Simulation summary

compound	space group	case	theory	result
Al2PSb	P3m1	-1.5% uniaxial strain along [11-20]	r²SCAN	calculated lowest direct band-gap energy E_dir 0.644 eV
CsNCO	R3m	-	MACE-MPA-0 (machine-learned potential)	formation energy per atom -1.1 eV/atom